Simulation summary

α-cristobalite SiO2(101) with 4.9 Q3 silanols (single Si-OH) per nm², reaction O-Hf(NEtMe)3* + O3 → O-Hf(NEtMe)2(NMeCHMe-OOOH)* (oxidant's insertion; following O-H* + Hf(NEtMe)4 → O-Hf(NEtMe)3* + HNEtMe; the grafted Hf is bonded to one O and one OH of the surface), in-plane supercell area 1.63 nm² | RPBE//r2SCAN+rVV10 (remark: not checked against measurements; a higher saddle may lie on the way; a spin crossing wasn't calculated; an electron probably moves on adsorption; its electronic state is in doubt; one determinant describes ozone poorly; the surface has already gained unpaired spins) | activation barrier (from the adsorbed state) 0.05 eV | overall barrier (largest rise from any state to a later one) 0.28 eV
H-covered Si(001)-2×1, reaction H* + H* → H2(g) (recombinative desorption; both atoms leave one Ge atom) with both atoms from the first of two neighbouring top atoms that aren't dimerised (GeH-H and GeH-H), 2.36 nm² cell | ωB97M-V//r2SCAN+rVV10 with a CCSD(T) cluster correction (remark: r2SCAN+rVV10 missed its lab check on barriers) | activation barrier 1.80 eV | reverse barrier (from the adsorbed products) 0.46 eV